Calculated properties

monoclinic yttrium iron fluoride (YFeF5) in #15
functional: r²SCAN+U
electron DOS mass m_de: 25 mₑ
N_C (300 K): 3.1e+21 per cm³
energy offset of the next same-spin conduction band: 0.11 eV
effective hole mass for density of states calculations: 30 mₑ
valence band effective density of states N_v at 300 K: 4.1e+21 per cm³
VB1–VB2 splitting in the spin channel of the VBM: 1.81 eV

C4H10N4O2 in C2/c
functional: r²SCAN+rVV10
electron DOS mass m_de: 19 mₑ
N_C (300 K): 2.1e+21 per cm³
energy separation between the two lowest conduction bands: 0.00 eV
valence-band hole effective mass: 25 mₑ
effective hole mass for density of states calculations: 26 mₑ
valence band effective density of states N_v at 300 K: 3.4e+21 per cm³

orthorhombic copper cadmium oxide (Cu2CdO3) in #59
functional: r²SCAN
electron DOS mass m_de: 7.2 mₑ
N_C (300 K): 4.8e+20 per cm³
energy offset of the next same-spin conduction band: 0.00 eV
valence-band hole effective mass: 1.3 mₑ
effective hole mass for density of states calculations: 8.8 mₑ
valence band effective density of states N_v at 300 K: 6.6e+20 per cm³

half-Heusler ZrRuTe
functional: r²SCAN
electron DOS mass m_de: 0.58 mₑ
N_C (300 K): 1.1e+19 per cm³
energy separation between the two lowest conduction bands: 0.52 eV
valence-band hole effective mass: 0.76 mₑ
effective hole mass for density of states calculations: 3.2 mₑ
valence band effective density of states N_v at 300 K: 1.4e+20 per cm³

monoclinic C4H7BF2N2O2 in #14
functional: r²SCAN+rVV10
electron DOS mass m_de: 8.4 mₑ
N_C (300 K): 6.1e+20 per cm³
energy separation between the two lowest conduction bands: 0.00 eV
valence-band hole effective mass: 20 mₑ
effective hole mass for density of states calculations: 16 mₑ
valence band effective density of states N_v at 300 K: 1.6e+21 per cm³

triclinic C12H16N2O4 in #2
functional: r²SCAN+rVV10
electron DOS mass m_de: 9.0 mₑ
N_C (300 K): 6.8e+20 per cm³
energy separation between the two lowest conduction bands: 0.16 eV
valence-band hole effective mass: 6.2 mₑ
effective hole mass for density of states calculations: 6.4 mₑ
valence band effective density of states N_v at 300 K: 4.1e+20 per cm³

orthorhombic scandium cobalt hydride (ScCoH3) in #63
functional: r²SCAN
electron DOS mass m_de: 1.2 mₑ
N_C (300 K): 3.4e+19 per cm³
energy offset of the next same-spin conduction band: 0.00 eV
valence-band hole effective mass: 1.9 mₑ
effective hole mass for density of states calculations: 3.1 mₑ
valence band effective density of states N_v at 300 K: 1.4e+20 per cm³

orthorhombic KCuPO4 in #61
functional: r²SCAN
electron DOS mass m_de: 8.6 mₑ
N_C (300 K): 6.3e+20 per cm³
energy offset of the next same-spin conduction band: 0.00 eV
valence-band hole effective mass: 16 mₑ
effective hole mass for density of states calculations: 17 mₑ
valence band effective density of states N_v at 300 K: 1.7e+21 per cm³

Ca2PbUO6 in R3
functional: r²SCAN
electron DOS mass m_de: 41 mₑ
N_C (300 K): 6.5e+21 per cm³
energy separation between the two lowest conduction bands: 0.63 eV
valence-band hole effective mass: 3.1 mₑ
effective hole mass for density of states calculations: 8.0 mₑ
valence band effective density of states N_v at 300 K: 5.7e+20 per cm³

La2Ti3O9 in I23
functional: r²SCAN
electron DOS mass m_de: 0.80 mₑ
N_C (300 K): 1.8e+19 per cm³
energy separation between the two lowest conduction bands: 1.01 eV
valence-band hole effective mass: 2.3 mₑ
effective hole mass for density of states calculations: 4.4 mₑ
valence band effective density of states N_v at 300 K: 2.3e+20 per cm³

monoclinic sodium lead magnesium oxide (Na2PbMgO4) in #10
functional: r²SCAN
electron DOS mass m_de: 0.35 mₑ
N_C (300 K): 5.1e+18 per cm³
energy separation between the two lowest conduction bands: 4.32 eV
valence-band hole effective mass: 3.5 mₑ
effective hole mass for density of states calculations: 5.5 mₑ
valence band effective density of states N_v at 300 K: 3.2e+20 per cm³

monoclinic yttrium vanadium oxide (Y5V2O12) in #12
functional: r²SCAN+U
electron DOS mass m_de: 7.9 mₑ
N_C (300 K): 5.6e+20 per cm³
energy offset of the next same-spin conduction band: 0.39 eV
valence-band hole effective mass: 9.4 mₑ
effective hole mass for density of states calculations: 10 mₑ
valence band effective density of states N_v at 300 K: 8e+20 per cm³

hexagonal lead telluride (PbTe) in #194
functional: r²SCAN+rVV10
electron DOS mass m_de: 0.97 mₑ
N_C (300 K): 2.4e+19 per cm³
energy separation between the two lowest conduction bands: 0.00 eV
valence-band hole effective mass: 0.24 mₑ
effective hole mass for density of states calculations: 0.44 mₑ
valence band effective density of states N_v at 300 K: 7.4e+18 per cm³
lab value: PbTe (halite, Fm-3m): hole mass = 0.14 m_e (density-of-states)

monoclinic ReBr2Cl2 in #12
functional: r²SCAN+rVV10
electron DOS mass m_de: 3.2 mₑ
N_C (300 K): 1.4e+20 per cm³
energy offset of the next same-spin conduction band: 0.07 eV
valence-band hole effective mass: 3.1 mₑ
effective hole mass for density of states calculations: 3.3 mₑ
valence band effective density of states N_v at 300 K: 1.5e+20 per cm³

tetragonal Rb2HgSeBr6 in #139
functional: r²SCAN+rVV10
electron DOS mass m_de: 1.3 mₑ
N_C (300 K): 3.6e+19 per cm³
energy separation between the two lowest conduction bands: 0.83 eV
valence-band hole effective mass: 0.76 mₑ
effective hole mass for density of states calculations: 3.4 mₑ
valence band effective density of states N_v at 300 K: 1.6e+20 per cm³

monoclinic sodium promethium dysprosium telluride (Na2PmDyTe4) in #10
functional: r²SCAN+rVV10
electron DOS mass m_de: 0.99 mₑ
N_C (300 K): 2.5e+19 per cm³
energy separation between the two lowest conduction bands: 0.02 eV
valence-band hole effective mass: 0.54 mₑ
effective hole mass for density of states calculations: 0.99 mₑ
valence band effective density of states N_v at 300 K: 2.5e+19 per cm³